Simulation summary

PBEsol+D3(BJ) predicts that anti-CdCl2-type dicesium oxide ((0001) biaxial strain, ε = +2.4%) has a ΔE vs. the undeformed cell of 2.762 meV per atom and a half-trace of the in-plane stress tensor (compression negative) of 0.626 GPa. PET-OMat-S (machine-learned potential) predicts that Zn2SnGeN4 (space group Pc) (+2% uniaxial strain along [100], other dimensions held) has a ΔE vs. the undeformed cell of 4.441 meV per atom and a σ (uniaxial, tension positive) of 5.439 GPa. GFN1-xTB (tight binding) gives Ga₃PAs₂ (space group P3m1) ((0001) biaxial strain, ε = +1.5%) a ΔE vs. the undeformed cell of 4.010 meV per atom and a half-trace of the in-plane stress tensor (compression negative) of 1.799 GPa. GFN1-xTB (tight binding) gives ordered InP₀.₄As₀.₄Sb₀.₂ (space group Imm2) ((001) biaxial strain, ε = +3%) a ΔE vs. the undeformed cell of 7.575 meV per atom and a half-trace of the in-plane stress tensor (compression negative) of 1.400 GPa. SevenNet-0 (machine-learned potential) predicts that α-plumbous fluoride (space group Pnma) ((010) biaxial strain, ε = -1%) has a ΔE vs. the undeformed cell of 0.690 meV per atom and a half-trace of the in-plane stress tensor (compression negative) of -0.684 GPa. DFT (PBE) predicts that Cu₂O (red copper oxide) (space group Pn3̄m) ((111) biaxial strain, ε = +1%) has a ΔE vs. the undeformed cell of 0.358 meV per atom and a half-trace of the in-plane stress tensor (compression negative) of 0.488 GPa. MACE-MPA-0 (machine-learned potential) gives HfCo6Ge3Si3 (space group P-6m2) (-1.5% uniaxial strain along [11-20]) a ΔE vs. the undeformed cell of 2.444 meV per atom and a σ (uniaxial, tension positive) of -4.171 GPa. SCAN gives SnSiC2 (space group P63mc) (-1.5% uniaxial strain along [0001], other dimensions held) (remark: doubtful: it includes the strain energy of another functional's geometry) a ΔE vs. the undeformed cell of -0.601 meV per atom. SevenNet-0+D3(BJ) (machine-learned potential) predicts that Sc3AlN4 (space group P-43m) (-1.5% uniaxial strain along [110]) has a ΔE vs. the undeformed cell of 1.466 meV per atom and a σ (uniaxial, tension positive) of -2.406 GPa. DFT (PBE) predicts that a sheet of AlGa5Se6 (-0.75% biaxial strain in its plane) has a ΔE vs. the undeformed cell of 1.223 meV per atom and a mean in-plane stress (σxx + σyy)/2 (negative in compression) of -0.681 N/m. DFT (PBEsol) gives gamma-Zn₃P₂O₈ (space group P2₁/c) (+1.5% [001]/[010] shear strain) a ΔE vs. the undeformed cell of 0.217 meV per atom and a τ of 0.486 GPa. DFT (PBE) predicts that CaMgH₄ (space group P2₁/m) ((010) biaxial strain, ε = -2.25%) has a ΔE vs. the undeformed cell of 2.903 meV per atom and a half-trace of the in-plane stress tensor (compression negative) of -1.810 GPa. PET-OMat-S+D3(BJ) (machine-learned potential) predicts that Na₂HCl (space group R3̄m) ((101̄0) biaxial strain, ε = +0.5%) has a ΔE vs. the undeformed cell of 0.146 meV per atom and a half-trace of the in-plane stress tensor (compression negative) of 0.252 GPa. DFT (PBE) predicts that Pb₂TiSnO₆ (space group Pmm2) ((100) biaxial strain, ε = +0.75%) has a ΔE vs. the undeformed cell of 0.597 meV per atom and a half-trace of the in-plane stress tensor (compression negative) of 1.142 GPa. DFT (r2SCAN) predicts that A15 triniobium aluminide ((110) biaxial strain, ε = -0.5%) (remark: doubtful) has a ΔE vs. the undeformed cell of -1.822 meV per atom. DFT (PBEsol) gives Te₂GeO₆ (space group P2₁/c) ([001] axis strained uniaxially by +3%) a ΔE vs. the undeformed cell of 1.208 meV per atom and a σ (uniaxial, tension positive) of 1.015 GPa. DFT (PBEsol) gives zincblende aluminum monophosphide ((110) biaxial strain, ε = -1%) a ΔE vs. the undeformed cell of 2.298 meV per atom and a half-trace of the in-plane stress tensor (compression negative) of -1.757 GPa. PET-OMAD-S (machine-learned potential) predicts that tetragonal molybdenum monoboride ((100) biaxial strain, ε = +1%) has a ΔE vs. the undeformed cell of 3.233 meV per atom and a half-trace of the in-plane stress tensor (compression negative) of 5.054 GPa. CHGNet 0.3.0 (machine-learned potential) predicts that Cd₅ZnS₆ (space group P3m1) ((0001) biaxial strain, ε = -1%) has a ΔE vs. the undeformed cell of 0.880 meV per atom and a half-trace of the in-plane stress tensor (compression negative) of -0.489 GPa. DFT (LDA) predicts that a 2D sheet of GeSb₂Se₄ (uniaxial strain εyy = -2%, y in-plane and ⊥ shortest lattice vector) has a ΔE vs. the undeformed cell of 2.431 meV per atom and a uniaxial stress as force per unit width (positive for tension) of -2.072 N/m. DFT (PBEsol) gives ordered Ge₀.₂₅Si₀.₇₅ (space group P6̄m2) ((112̄0) biaxial strain, ε = -0.75%) a ΔE vs. the undeformed cell of 1.501 meV per atom and a half-trace of the in-plane stress tensor (compression negative) of -1.536 GPa. rev-vdW-DF2 gives ordered Ti₀.₅Zr₀.₅Te₂ (space group P2/m) ([010] axis strained uniaxially by -1.2%) a ΔE vs. the undeformed cell of 0.835 meV per atom and a σ (uniaxial, tension positive) of -0.841 GPa. PET-OMat-S (machine-learned potential) predicts that B1 magnesium monoxide ((111) biaxial strain, ε = +0.8%) has a ΔE vs. the undeformed cell of 1.400 meV per atom and a half-trace of the in-plane stress tensor (compression negative) of 2.899 GPa. PBE+D3(BJ) gives SnMgO₂ (space group P2₁/m) ((001) biaxial strain, ε = -1%) a ΔE vs. the undeformed cell of 0.524 meV per atom and a half-trace of the in-plane stress tensor (compression negative) of -0.578 GPa. DFT (PBE) predicts that LiZnSb (lithium zinc antimonide) (space group P4/nmm) ((100) biaxial strain, ε = +1%) has a ΔE vs. the undeformed cell of 0.421 meV per atom. PET-OMat-S (machine-learned potential) predicts that Al₃V₃N₈ (space group P6̄) (+0.75% [11̄00]/[0001] shear strain) has a ΔE vs. the undeformed cell of 0.095 meV per atom and a τ of 0.317 GPa. MACE-MPA-0 (machine-learned potential) predicts that FeCr2Se4 (space group C2/m) (-1.5% biaxial strain in the (010) plane) has a ΔE vs. the undeformed cell of 2.226 meV per atom and a half-trace of the in-plane stress tensor (compression negative) of -1.259 GPa. PET-OMat-S (machine-learned potential) predicts that Pt₅Rh₃ (space group I4/mmm) ((001) biaxial strain, ε = -0.5%) has a ΔE vs. the undeformed cell of 0.533 meV per atom and a half-trace of the in-plane stress tensor (compression negative) of -1.205 GPa. PET-MAD-S 1.6 (machine-learned potential) gives LaScS₃ (space group Pnma) ((010) biaxial strain, ε = -0.75%) a ΔE vs. the undeformed cell of 1.113 meV per atom and a half-trace of the in-plane stress tensor (compression negative) of -1.046 GPa. PET-OMAD-S (machine-learned potential) gives Sc₂InN₃ (space group C2/m) (+4.5% [001]/[010] shear strain) a ΔE vs. the undeformed cell of 10.14 meV per atom and a τ of 6.223 GPa. DFT (PBE) gives Sr2WO5 (space group Pnma) (+3% biaxial strain in the (001) plane) a ΔE vs. the undeformed cell of 8.552 meV per atom and a half-trace of the in-plane stress tensor (compression negative) of 2.785 GPa. PBE+D3 predicts that InTe (indium(II) telluride) (space group P6₃/mmc) ((0001) biaxial strain, ε = -1.2%) has a ΔE vs. the undeformed cell of 1.701 meV per atom and a half-trace of the in-plane stress tensor (compression negative) of -0.765 GPa.